DFT results

compound  symmetry  case  method  result
OsAl₃  P4₂/mnm  -  r2SCAN  shear modulus of elasticity 81 GPa; E 203 GPa
InGeO₃  P-31m  -  r2SCAN  cell volume per atom 14.7 Å³ per atom
Sc₂CoAl₄Si₂  I4/mmm  -  r2SCAN  shear modulus of elasticity 74 GPa; E 180 GPa
A-site-ordered perovskite YCu3Mn4O12  Im-3  -  r²SCAN+U  density ρ 6.00 g/cm^3; E_hull (compound itself excluded from the hull) 6 meV per atom; total DOS at the Fermi energy 0.14 per eV per atom
YAgTe₂  P-42₁m  temperature: 300  HSE06  κ_L along the highest-κ_L direction (BTE, HSE06, 300 K) 1.13 W/(m K); κ_L,avg (300 K, isotopically pure, BTE, HSE06) 1.13 W/(m K); 4-phonon scattering normalised by total scattering for heat-transporting modes at 300 K (phonon Boltzmann equation, HSE06 hybrid DFT) 11.9 %; phonon mean-free-path at a normalised accumulated thermal conductivity of 0.5 at 300 K (Peierls–Boltzmann equation, HSE06) 21.1 nm; lattice thermal conductivity along the a axis at 300 K from the Boltzmann transport equation with HSE06 1.13 W/(m K); phononic thermal conductivity κ_ph parallel to the crystallographic b axis at 300 K from the BTE at the HSE06 level 1.13 W/(m K)
Ag₁₃Cd₃  Amm2  -  r²SCAN+D4  shear modulus of elasticity 28 GPa; E 78 GPa
L12 TiRh₃  -  -  r2SCAN  ratio of the two largest principal plasma energies (smaller/larger) 1; total solar absorptance of a smooth, flat surface 33 %; visible light transmission (VLT) at 10 nm film thickness 9 %; plasmonic figure of merit −ε′/ε″ at 633 nm 0.04; reflectivity at 633 nm 66 %; reflectance difference between polarizations at 633 nm 0 points
RbBiSiS4  P21/c  (001) surface  r2SCAN  surface energy per unit area 0.17 J/m2